L12 PtCu$_3$
functional: r²SCAN
volume: 12.5 Å³/atom

AuCd-type NbPt
functional: LDA
volume: 15.8 Å³/atom

BeAg2I4 (I-42m, No. 121)
functional: HSE06
volume: 36.3 Å³/atom

CdSiTeO$_6$ (P312)
functional: r2SCAN0
volume: 11.2 Å³/atom